Computed values

Compound & Space group & System & Method & Remark & Result & lab value \\
\hline
tetragonal ScRhPt2 & P4/mmm & - & r2SCAN & - & lattice constant a 3.924 Å; c 3.999 Å & - \\
orthorhombic NiSnSb & Pmn21 & (110)-oriented surface, 8.7 Å film & LDA & doubtful: it includes the strain energy of another functional's geometry & E_surf 0.9 J/m2 & - \\
hexagonal ScTi3In3 & P63/m & (10-10)-oriented surface, 14.2 Å film & r2SCAN+D3(BJ)-ATM & - & electron work function 3.7 eV & - \\
tetragonal YTi2S4I & P4/mmm & - & PBEsol & - & lowest Γ-point phonon frequency excluding acoustic modes (imaginary reported as negative) 40.64 cm⁻¹ & - \\
hexagonal Y3Au2Ag3 & P-62m & - & rev-vdW-DF2 & - & density of electronic states g(E) within roughly 0.2 eV on either side of the Fermi level 0.620 states/eV per atom & - \\
CaGaBSnO6 & R3 & - & LDA & - & bulk modulus 113 GPa & - \\
rhombohedral Zr3TaS8 & R-3m & 2D slab, 2 layers & HSE12 & - & density of electronic states g(E) within roughly 0.2 eV on either side of the Fermi level 0.301 states/eV per atom & - \\
monoclinic Ga4AlAs2Sb3 & Cm & neutral gallium on the antimony site (site 2 of 3), 30-atom cell, from the pure elements & HSE06 & doubtful: it includes the strain energy of another functional's geometry & defect formation energy 1.9 eV & - \\
tetragonal MnFeCo2Ni4 & P4mm & nickel-site gold (next to 4 Co, 4 Fe and 4 Ni), 1 in 16 & r2SCAN+rVV10 & - & density of electronic states g(E) within roughly 0.4 eV on either side of the Fermi level 0.700 states/eV per atom; spin polarization P close to the Fermi level -54.13 %; total magnetization of the cell 50.05 μ_B; maximum local spin moment 3.575 μ_B & - \\
tetragonal In5P4Sb & I-4m2 & phosphorus-site sulfur (site 2 of 2), 25% S & r2SCAN & - & calculated electronic gap between occupied and empty levels 0.000 eV & - \\
KNbO3 & R-3 & (11-20) surface, 10.9 Å film & PBEsol & - & ionization potential 6.6 eV & - \\
orthorhombic ZnP2 & Pna21 & (100)-oriented surface, 13.8 Å film & HISS & - & calculated energy band gap 2.5 eV & bulk ZnP2 (black modification (type 2)): band gap = 1.6 eV (single crystal, 2 K, from C exciton series, E parallel to c) \\
monoclinic Sr3MgC8 & Cm & - & HSE12s & - & calculated energy band gap 3.8 eV & - \\
monoclinic Sr2AlGeAs & P21/m & - & PBEsol & - & E_form -0.7 eV atom⁻¹ & - \\
hexagonal WMo3S6Te2 & P-6m2 & molybdenum-site iron (next to 6 S), 1 in 9 & r2SCAN+rVV10 & doubtful: the moment doesn't fit the electron count, so bands are partly filled on this k-mesh & total magnetization of the cell 2.355 μ_B; maximum local spin moment 3.362 μ_B & - \\
monoclinic BiGaSe3 & P21/m & (010)-oriented surface, 15.6 Å film & EV93 & doubtful: the cells may differ in a second way, such as a distortion that only some of them made, so their differences needn't come from the stated change & ionization potential 4.8 eV & - \\